According to r2SCAN, a Ga atom (bonded to 4 O; 3.06 Å from the defect) at an O vacancy (charge +2; the missing O was bonded to 1 Ga and 2 Zn; nearest metals Ga at 2.0 Å, Ga at 3.0 Å, Zn at 3.0 Å, Zn at 3.0 Å and Ga at 3.1 Å) in amorphous InGaZnO4 quenched at 270 K/ps (remark: not checked against measurements; a learned potential made the glass; includes a lasting rearrangement of the glass; without the cell's charged background, about 0.2 eV higher per unit of positive charge; with the core hole its sign may differ) has an initial-state Ga 1s binding-energy shift (relative to its element's mean in the defect-free film) of 0.73 eV and an initial-state Ga 1s binding-energy shift (relative to the same atom without the defect) of 0.10 eV.